DFT results

With r²SCAN, we obtain for ordered Mg₀.₅Zn₁.₅Ag (P6/mmm) an atomic volume of 17.1 Å³/atom.